Computed values

Q: What does HISS give for V_Si near the SiO2/Si0.5Ge0.5(001) interface (Si0.5Ge0.5 strain-relaxed) (4.9 Å into the Si0.5Ge0.5 from interface 2, at a site bonded to 2 Ge + 2 Si) (remark: one site in one model; one charge is only metastable; the defect moves or rebonds away from this site; a nearby site is lower; a lower state of another sort isn't counted; its rebonding leaves an atom further out short of a bond; the same calculation in HSE06 missed its lab check)?
A: The energy of the -1/-2 transition level relative to the valence-band edge of Si0.5Ge0.5 is -0.04 eV.